First-principles data

Q: What does MACE-MPA-0 (machine-learned potential) give for Mg3Co4Si4 [I-43m, cubic]?
A: The formation energy from the elements is -0.36 eV per atom.